When Ti4Ge3Si (P2_1/m, no. 11) is calculated with r2SCAN, the ρ_calc is 5.81 g/cm³, the energy above the convex hull of competing phases is 32 meV/atom, the atomization energy per atom is 5.04 eV atom⁻¹ and the total DOS at the Fermi energy is 0.22 per eV per atom.